DFT-r2SCAN run on tetragonal PtV (P4/mmm), (101) surface plane, 15.4 Å film finished: surface formation energy = 2.4 J m⁻²
LAK run on rhombohedral KN3 (R-3m), (10-10) surface plane, 10.7 Å film (remark: doubtful: it includes the strain energy of another functional's geometry) finished: surface formation energy = 0.4 J m⁻²
DFT-r2SCAN run on YMoN3 (P21/m), (110) surface, 6.0 Å film finished: surface formation energy = 0.9 J m⁻²
DFT (LDA) run on rhombohedral As3In4P (R-3m), (11-20) surface plane, 7.9 Å film (remark: doubtful: it includes the strain energy of another functional's geometry) finished: surface formation energy = 0.7 J m⁻²